## amorphous HfO2 on amorphous In3GaZn2O8, In atom (bonded to 6 O at 2.14 to 2.37 Å; 2.9 Å from the defect's centre; 2.0 Å into the amorphous In3GaZn2O8 from the interface) at an O vacancy with added H (charge +3; 1.1 Å into the amorphous In3GaZn2O8 from the interface) in a stack
DFT-HSE06 results
remark: one small model of the interface; includes a wider rearrangement of the stack; atoms move off their sites; the passivant doesn't stay bonded at the defect
ground-state IAO charge of In: 1.14 e

## atomistic model 2 of the all-amorphous SiO$_2$-on-InGaZnO$_4$ stack, In atom (bonded to 5 O at 2.06 to 2.27 Å and 1 F at 2.37 Å; bonded to the added F; 2.6 Å into the amorphous InGaZnO4 from the interface) at an O vacancy with added F (charge +1; 1.9 Å into the amorphous InGaZnO4 from the interface) in a stack
DFT-HSE06 results
remark: one small model of the interface
ground-state IAO charge of In: 1.25 e

## a-HfO$_2$-coated a-InGaZnO$_4$, In atom (bonded to 4 O at 2.16 to 2.34 Å and 1 Ga at 2.77 Å; 1.9 Å from the defect's centre; 6.3 Å into the amorphous InGaZnO4 from the other interface) at an O vacancy (charge 0; 6.3 Å into the amorphous InGaZnO4 from the interface) in a stack
DFT-HSE06 results
remark: one small model of the interface; includes a wider rearrangement of the stack
ground-state IAO charge of In: 0.84 e

## a-Al$_2$O$_3$-coated a-InGaZn$_4$O$_7$, In atom (bonded to 6 O at 2.04 to 2.25 Å; 2.6 Å from the defect's centre; 2.0 Å into the amorphous InGaZn4O7 from the interface) at interstitial H (charge +1; 2.1 Å into the amorphous InGaZn4O7 from the interface) in a stack
DFT-HSE06 results
remark: one small model of the interface
ground-state IAO charge of In: 1.18 e